| Crystal | Space group | System | measured | Method | Electron work function [eV] |
|---|---|---|---|---|---|
| paramontroseite VO2 (100) surface | - | 9.3 Å thick film | VO2 (P21/c): work function = 4.81 eV | DFT (PBEsol) | 5.64 |
| NiSi2 | - | (311) slab, thickness ~15 Å, Sn replacing the outermost Si atoms | - | HISS | 4.52 |
| PdAu12In6 | R-3 | (0001) surface, 8.0 Å film | - | DFT (PBEsol) | 4.63 |
| SrPtIn | - | (001) slab, around 14 Å in thickness, indices relative to the ordered structure's axes, outermost Pt exchanged for Cu | - | HISS | 3.39 |
| LaIrAl3 | - | (100) slab, thickness ~9 Å, In replacing the outermost Al atoms | - | rVV10 | 4.09 |
| CaCu2Al | - | (11-20) slab, thickness ~10 Å, Si replacing the outermost Al atoms | - | r2SCAN meta-GGA | 3.63 |
| Pt2AuSn4 | - | (0001) film, about 9 Å thick (on the ordered crystal's own axes), with Ge for the outermost Sn | - | HSE06 hybrid DFT | 4.49 |
| SrMgSn (100) surface | Pnma | 16.2 Å thick film | - | DFT (PBEsol) | 4.20 |